DFT results

Ta2WMoP4 [P-6m2]
functional: rSCAN
electronic density of states near the Fermi level (within about 0.2 eV): 0.442 states/eV per atom

Ag3O (silver oxide) [P-31m]
functional: r²SCAN+SOC
electronic density of states near the Fermi level (within about 0.2 eV): 0.138 states/eV per atom

intermetallic BaMg2Ag4 [I4/mmm]
functional: HSE12s
remark: doubtful
electronic density of states near the Fermi level (within about 0.2 eV): 0.293 states/eV per atom

Ti2PtN (titanium platinum nitride) [R-3m]
functional: BEEF-vdW
electronic density of states near the Fermi level (within about 0.2 eV): 0.610 states/eV per atom
Fermi-surface average of vF: 3.270 10⁵ m/s
orientationally averaged unscreened plasma frequency: 4.003 eV
basal-plane Drude plasma energy ħω_p: 4.670 eV
ρ × λ (directional average): 12.47 10⁻¹⁶ Ω m²
basal-plane ρλ: 9.241 10⁻¹⁶ Ω m²

intermetallic Pt3Cu [P4/mmm]
functional: PBEsol
electronic density of states near the Fermi level (within about 0.2 eV): 1.379 states/eV per atom
Fermi-surface average of vF: 3.444 10⁵ m/s
orientationally averaged unscreened plasma frequency: 7.127 eV
basal-plane Drude plasma energy ħω_p: 7.494 eV
Drude ħω_p (c-axis component): 6.328 eV
ρ × λ (directional average): 4.929 10⁻¹⁶ Ω m²

intermetallic Ti3GaAl2 [Cmmm]
functional: PBEsol
electronic density of states near the Fermi level (within about 0.2 eV): 0.836 states/eV per atom
Hill shear modulus: 73.48 GPa
Hill-averaged Young's modulus: 184.0 GPa
orientationally averaged unscreened plasma frequency: 4.739 eV
ρ × λ (directional average): 9.274 10⁻¹⁶ Ω m²
Poisson's ratio (Voigt–Reuss–Hill average): 0.252

intermetallic NbIrCo2 [P4/mmm], (110) in-plane biaxial strain of +1.6%, no out-of-plane cell relaxation
functional: r²SCAN+rVV10
electronic density of states near the Fermi level (within about 0.2 eV): 0.686 states/eV per atom
Fermi-surface average of vF: 3.393 10⁵ m/s
E_strain: 13.24 meV/atom
mean in-plane stress σ∥ (positive = tensile): 9.924 GPa

Ag5SnSb (silver tin antimonide) [P4/mmm]
functional: PBEsol
electronic density of states near the Fermi level (within about 0.2 eV): 0.284 states/eV per atom

intermetallic Cu2Pt3 [P-3m1], using the Cu2Al3 cell parameters
functional: PBEsol
electronic density of states near the Fermi level (within about 0.2 eV): 1.393 states/eV per atom

V2Mn3Al [Cmmm], +0.8% uniaxial strain along [100]
functional: r2SCAN
remark: doubtful
electronic density of states near the Fermi level (within about 0.2 eV): 0.335 states/eV per atom
degree of spin polarisation around EF: 54.26 %
largest single-site spin moment (m_max): 3.163 Bohr magnetons
E_strain: 0.582 meV/atom
stress along the uniaxial loading direction (positive for tension): 1.742 GPa

orthorhombic osmium diboride, +2% (001) biaxial strain
functional: AM05
electronic density of states near the Fermi level (within about 0.2 eV): 0.214 states/eV per atom
E_strain: 14.81 meV/atom
mean in-plane stress σ∥ (positive = tensile): 12.75 GPa

intermetallic La2Rh2Ag [P2/m], -2.4% (001) biaxial strain
functional: PBEsol
remark: doubtful: it relaxed to a cell whose proportions differ from the given one's by over 8%
electronic density of states near the Fermi level (within about 0.2 eV): 0.647 states/eV per atom
E_strain: 13.42 meV/atom
mean in-plane stress σ∥ (positive = tensile): -4.210 GPa

intermetallic Nb4W [I4/m], +0.75% (001) biaxial strain
functional: PBEsol
electronic density of states near the Fermi level (within about 0.2 eV): 1.132 states/eV per atom
E_strain: 1.425 meV/atom
mean in-plane stress σ∥ (positive = tensile): 1.724 GPa

intermetallic SrCu2Sn2 [C2/m], +2% strain along [001], no Poisson relaxation
functional: PBEsol
electronic density of states near the Fermi level (within about 0.2 eV): 0.385 states/eV per atom
E_strain: 3.186 meV/atom
stress along the uniaxial loading direction (positive for tension): 2.446 GPa

Ru2ZnP [P4/mmm]
functional: SCAN
electronic density of states near the Fermi level (within about 0.2 eV): 0.557 states/eV per atom
Fermi-surface average of vF: 4.089 10⁵ m/s

Hf2TaNbGe2 (hafnium tantalum niobium germanide) [P-4m2]
functional: PBEsol
electronic density of states near the Fermi level (within about 0.2 eV): 0.360 states/eV per atom
Hill shear modulus: 54.37 GPa
Hill-averaged Young's modulus: 147.2 GPa
elastic constant C11: 206.9 GPa
elastic constant C12: 199.8 GPa
elastic constant C13: 88.06 GPa

Ba3SrN4Br2 [P1], using the Ba3SrN4I2 cell parameters
functional: PBEsol
electronic density of states near the Fermi level (within about 0.2 eV): 0.490 states/eV per atom

Ti3VCN3 [R3m]
functional: optPBE-vdW
electronic density of states near the Fermi level (within about 0.2 eV): 0.426 states/eV per atom

intermetallic CaYIr2Ga [Imm2], sheared by +1.5% between the [001] and [100] axes
functional: optB88-vdW
electronic density of states near the Fermi level (within about 0.2 eV): 0.542 states/eV per atom

intermetallic ZrV4W [F-43m]
functional: r²SCAN+rVV10
remark: doubtful: the average over energy may be far from the value at the Fermi level itself, and can even change the other way
electronic density of states near the Fermi level (within about 0.2 eV): 1.440 states/eV per atom

TiNbSi (titanium niobium silicide) [I4mm]
functional: LDA
electronic density of states near the Fermi level (within about 0.2 eV): 0.891 states/eV per atom
Fermi-surface average of vF: 2.774 10⁵ m/s

HfIr5Al4 [P4/mmm]
functional: r2SCAN
electronic density of states near the Fermi level (within about 0.2 eV): 0.188 states/eV per atom

YRh2Sn [I4/mmm]
functional: r2SCAN
electronic density of states near the Fermi level (within about 0.2 eV): 0.370 states/eV per atom
Fermi-surface average of vF: 5.762 10⁵ m/s

ZrSnSe4 [C2/m]
functional: r2SCAN
electronic density of states near the Fermi level (within about 0.2 eV): 0.169 states/eV per atom

intermetallic IrCuGaAl [Cmme]
functional: vdW-DF3-opt1
electronic density of states near the Fermi level (within about 0.2 eV): 0.090 states/eV per atom

intermetallic Cu3Sn [Pm-3m]
functional: TPSS
electronic density of states near the Fermi level (within about 0.2 eV): 0.280 states/eV per atom
Fermi-surface average of vF: 11.02 10⁵ m/s

MnPd2Pt [P4/mmm]
functional: HSE06
electronic density of states near the Fermi level (within about 0.2 eV): 0.464 states/eV per atom
degree of spin polarisation around EF: -47.81 %
Hill shear modulus: 67.02 GPa
Hill-averaged Young's modulus: 177.6 GPa
elastic constant C11: 221.7 GPa
elastic constant C12: 132.7 GPa

intermetallic AuInSn2 [P4/mmm]
functional: HSE06
remark: doubtful
electronic density of states near the Fermi level (within about 0.2 eV): 0.388 states/eV per atom
Fermi-surface average of vF: 8.695 10⁵ m/s

γ-TiCu [P4/nmm], +1.2% (100) biaxial strain
functional: PBEsol
electronic density of states near the Fermi level (within about 0.2 eV): 0.609 states/eV per atom
Fermi-surface average of vF: 3.927 10⁵ m/s
E_strain: 2.284 meV/atom
mean in-plane stress σ∥ (positive = tensile): 2.076 GPa

Hg4MnSe2Te3 [Imm2]
functional: vdW-DF2
remark: not the ground state
electronic density of states near the Fermi level (within about 0.2 eV): 0.074 states/eV per atom
degree of spin polarisation around EF: 52.26 %
largest single-site spin moment (m_max): 4.132 Bohr magnetons

Zr2TiAu [P4/mmm]
functional: WC+SOC
electronic density of states near the Fermi level (within about 0.2 eV): 0.900 states/eV per atom
Fermi-surface average of vF: 2.486 10⁵ m/s

intermetallic AuPt2 [P-3m1]
functional: r2SCAN
electronic density of states near the Fermi level (within about 0.2 eV): 1.126 states/eV per atom
Fermi-surface average of vF: 4.319 10⁵ m/s
Hill shear modulus: 44.72 GPa
Hill-averaged Young's modulus: 126.0 GPa
elastic constant C11: 331.8 GPa
elastic constant C12: 194.0 GPa